First-principles data

r2SCAN+rVV10 predicts that a shorted capacitor of polar (Pca21) Hf0.5Zr0.5O2 (001) between Ti-ended TiN(111) electrodes (8 cation planes thick, ordered alloy, rock-salt TiN strained to fit the film, abrupt single-domain model, polarization counted from cubic fluorite, with Sc in place of all the outermost cations and 1/2 O removed for each outermost cation at its top interface, polarized away from the top interface, at the interface that the polarization points away from) (remark: not checked against measurements; the film became distorted at an interface; the film reconstructed here) has an interlayer spacing between the last cation layer of the film and the first electrode layer of 2.81 Å, a buckling of the interfacial electrode plane of 0.09 Å, an area-normalized Bader charge of the adjacent half-electrode of 2.84 e/nm², a mean QTAIM charge of the outermost O atoms in the film of -1.43 e and a maximum O–cation rumpling at the film's termination (positive for O outward) of 1.71 Å. HISS gives an O vacancy with added 2 H near the interface of SiO2 on the polar faces of 4H-SiC (model 3) (0.8 Å into the amorphous SiO2 from interface 1, the Si face, (0001), of 4H-SiC against SiO2) (remark: one site in one model; not checked against measurements) a binding energy of 2 H relative to free atoms (positive = bound), in charge state +2 before and after of 7.29 eV, a binding energy of 2 H relative to free atoms (positive = bound), in charge state +1 before and after of 6.57 eV, a binding energy of 2 H relative to free atoms (positive = bound), in charge state 0 before and after of 5.09 eV, a binding energy (positive if bound) relative to 2 free H atoms (Fermi level at the VBM of 4H-SiC) of 7.29 eV, a binding energy (positive if bound) relative to 2 free H atoms (Fermi level at mid-gap of 4H-SiC) of 5.09 eV and a binding energy (positive if bound) relative to 2 free H atoms (Fermi level at the CBM of 4H-SiC) of 5.09 eV.